{"compound": "rhombohedral InSbO3", "space_group": "R-3", "system": "freestanding sheet, 1-layer-thick film", "method": "HSE06+D3(BJ)", "theoretical smallest direct gap [eV]": 4.690}
{"compound": "(110)-oriented orthorhombic SnVS4 surface", "space_group": "Imma", "system": "9.8 Å thick", "method": "DFT-HSE06", "remark": "doubtful: it includes the strain energy of another functional's geometry", "surface energy [J/m2]": 0.23}
{"compound": "rhombohedral Ga4Ir2Sc", "space_group": "R-3m", "system": "neutral gallium monovacancy (11-fold site), cell size N_atoms = 49", "method": "vdW-DF2", "density of states within about 0.4 eV of the Fermi level [states/eV per atom]": 0.481}
{"compound": "monoclinic WLa2O6", "space_group": "P2_1/c", "method": "vdW-DF", "theoretical widest gap near the Fermi level [eV]": 3.268, "theoretical gap between filled and empty levels [eV]": 3.268}
{"compound": "Ti2CrCoPt2Al2", "space_group": "P-4m2", "system": "Mn substituting for Pt (site 1 of 2), 1 in 8", "method": "DFT-r2SCAN", "density of states within about 0.4 eV of the Fermi level [states/eV per atom]": 0.469, "spin polarisation near the Fermi level [%]": 32.92, "net spin moment of the cell [μB]": 6.999, "largest spin moment on one atom [μB]": 2.950}
{"compound": "(10-11)-oriented rhombohedral Zn2Ir3 surface", "space_group": "R-3m", "system": "9.4 Å thick", "method": "optB88-vdW", "remark": "doubtful: it includes the strain energy of another functional's geometry", "surface energy [J/m2]": 2.33}
{"compound": "(110)-oriented monoclinic Rb2Te5 surface", "space_group": "C2/m", "system": "20.2 Å thick", "method": "r2SCAN+SOC", "remark": "doubtful: it includes the strain energy of another functional's geometry", "surface energy [J/m2]": 0.14}
{"compound": "Mo2Ir3Rh3", "space_group": "P-6m2", "system": "neutral N interstitial, 24-atom cell, from the pure elements", "method": "DFT-PBEsol", "formation energy [eV]": 2.11}
{"compound": "PtNiCuRu", "space_group": "Imm2", "method": "MACE-MPA-0 (machine-learned potential)", "bulk modulus [GPa]": 208}
{"compound": "trigonal TaSi2", "space_group": "P3_212", "system": "gold atom occupying a silicon lattice site, 1/18 substitution", "method": "DFT-HSE06", "substitution energy [eV]": 1.65}
{"compound": "(10-10)-oriented hexagonal InCu3Au2 surface", "space_group": "P-62m", "system": "12.7 Å thick", "method": "DFT-HSE06", "theoretical band gap [eV]": 0.00}
{"compound": "RaO", "space_group": "Fm-3m", "system": "(110) surface, 4.0 Å film", "method": "DFT-PBEsol", "electron affinity [eV]": 1.35}
{"compound": "tetragonal Rh5TiSc2B2", "space_group": "P4/mbm", "system": "lanthanum atom occupying a scandium lattice site, 1/8 substitution", "method": "r2SCAN+SOC", "density of states within about 0.4 eV of the Fermi level [states/eV per atom]": 0.309}
{"compound": "4H-AgI", "space_group": "P6_3mc", "system": "freestanding sheet, 3 layers thick", "method": "HISS", "theoretical band gap [eV]": 3.19, "experiment": "bulk AgI (cubic): band gap = 2.8 eV"}
{"compound": "Hf2VS6", "space_group": "R-3", "system": "sheet, 1 layer", "method": "r2SCAN+D3(BJ)", "magnetic moment [μB/atom]": 0.11}
{"compound": "SnNi2S3", "space_group": "P-3m1", "method": "SevenNet-l3i5 (machine-learned potential)", "formation energy [eV/atom]": -0.35}